DFT results

| compound | case | method | remark | result |
|---|---|---|---|---|
| ZnS(001) with a Nb3Ge overlayer | - | r²SCAN | - | interface energy 0.45 J/m² |
| trigonal Ag2F(01-11) deposited on cubic ZnSe2(110) | - | r2SCAN+rVV10 | this method failed a lab check: work of separation | work of separation 1.04 J/m² |
| L12 VIr3(110) deposited on cubic CdSe(110) | - | r2SCAN+rVV10 | this method failed a lab check: work of separation | work of separation 2.08 J/m² |
| cubic BaF2(111)/monoclinic Bi2In4S9(001) junction | - | r2SCAN+rVV10 with HSE06 band edges | - | valence offset (film less substrate) -3.52 eV; conduction offset (film less substrate) 3.01 eV |
| antifluorite Li2O(111)/tetragonal SnO2(101) junction | - | r2SCAN+rVV10 with HSE06 band edges | - | valence offset (film less substrate) 1.77 eV; conduction offset (film less substrate) 5.59 eV |
| perovskite Ti3AlC(100) deposited on cubic GeTe(100) | - | r2SCAN+rVV10 | - | shortest distance across 2.00 Å; interface dipole 0.40 eV |
| P63/mmc Ti(10-11) on I4/mmm Mn3Ga(112) | - | r2SCAN+rVV10 | - | shortest distance across 2.41 Å |
| diamond(100) with a FeNi3 overlayer | - | r²SCAN | - | interface energy 3.54 J/m² |
| R-3 MgPdF6(01-12) on R-3m CaCN2(01-12) | - | r2SCAN+rVV10 | - | work of separation 0.76 J/m²; shortest distance across 2.19 Å; interface dipole 2.62 eV |
| ZrSiTe/monolayer WSe2 contact | - | r2SCAN+rVV10 | - | unrelaxed work of separation 0.292 J/m²; spacing 3.586 Å; work function of the contact 4.910 eV; change of vacuum level on adding the sheet -0.002 eV |
| largely disordered BeIr on amorphous HfO2 with 4.5 O/nm² between them | - | r2SCAN with HSE06 band edges | a learned potential made the glass; doubtful | hole barrier 3.332 eV |
| substitutional P on the Si site at the NiSi(100)/Si(111) interface | 1.3×10¹⁴ per cm² | HSE06 | an idealized interface; the same calculation in r2SCAN failed its lab check | electron barrier 0.37 eV; hole barrier 0.78 eV |
| orthorhombic PtSi(011) deposited on fcc Cu(111) | - | r2SCAN+rVV10 | - | work of separation 2.77 J/m²; shortest distance across 2.21 Å; contact potential 0.10 eV |
| Pm-3m TbHg(110) on P3121 Te(10-10) | - | r2SCAN+rVV10 | - | shortest distance across 2.81 Å; interface dipole -0.76 eV |
| tetragonal TiAl3(101)/monoclinic V2O5(001) | - | r2SCAN+rVV10 with HSE06 band edges | this method failed a lab check: a barrier's change between two metals on one substrate | electron barrier 0.27 eV; hole barrier 2.56 eV |
| tetragonal AlGaAs2(001) [zincblende (100)]/cubic ZnSe(100) junction, lattice match 2 | - | r2SCAN+rVV10 | not checked against measurements | valence offset (film less substrate) 0.31 eV; conduction offset (film less substrate) -0.09 eV |